crystal & case & theory & remark & result \\
\hline
clean ruthenium (0001) surface & tetrakis(dimethylamido)hafnium adsorbed on a full inhibitor layer of (dimethylamino)trimethylsilane (bound by SiMe3(NMe2) → SiC5H14N* + ½ H2; 1.9 per nm²), less one molecule per cell,, surface cell area 1.57 nm², p = 10 Pa & transition-state theory on optB88-vdW//r2SCAN+rVV10 & not checked against measurements; with estimated vibrations & log₁₀ of the equilibrium fractional surface coverage of the undissociated molecule at 250 °C, reactions excluded -0.4 \\
OH-terminated amorphous SiO$_2$ (4.1 OH nm⁻²) & MoO2Cl2 adsorbed on a full inhibitor layer of 1,3-dimethylimidazol-2-ylidene (bound by IMe + H* → C5H9N2*; 0.7 per nm²), surface cell area 1.45 nm², p = 10 Pa & transition-state theory on ωB97M-V//r2SCAN+rVV10 & not checked against measurements; one patch of a glass that a learned potential made; the slab has a lower form; with estimated vibrations & log₁₀ of the equilibrium fractional surface coverage of the undissociated molecule at 400 °C, reactions excluded -2.1 \\
β-Si$_3$N$_4$(0001) with 6.0 OH/nm² and 6.0 NH/nm² & HfI4 adsorbed, surface cell area 1.50 nm², p = 10 Pa & transition-state theory on HSE06-D3(BJ)//r2SCAN+rVV10 & not checked against measurements; includes a surface proton's move; the slab has a lower form & log₁₀ of the equilibrium fractional surface coverage of the undissociated molecule at 250 °C, reactions excluded 0.0 \\
clean tungsten (110) surface & Mo(CO)6 adsorbed on a full inhibitor layer of trimethylamine (bound by NMe3 → C3H8N* + ½ H2; 3.4 per nm²), less one molecule per cell,, surface cell area 1.48 nm², p = 10 Pa & transition-state theory on optB88-vdW//r2SCAN+rVV10 & not checked against measurements; with estimated vibrations & log₁₀ of the equilibrium fractional surface coverage of the undissociated molecule at 250 °C, reactions excluded -8.4 \\